DFT results

With DD-r2SCAN, we obtain for nitrogen incorporated on the oxygen sublattice in quartz-type GeO2 (lowest-energy configuration for each charge state) (remark: the supercell may bias an open shell's anisotropy; not checked against measurements) a dE_f/dε for biaxial strain in the (001) plane, tension positive, q = 0 of -8 meV/%, a dE_f/dε for uniaxial stress ∥ [100] (ε > 0 in tension, q = 0, min. over orientations) of -17 meV/% and a strain derivative of the defect formation energy for uniaxial stress along [100] (tensile strain positive), charge state 0, maximum over defect orientations of 5 meV/%.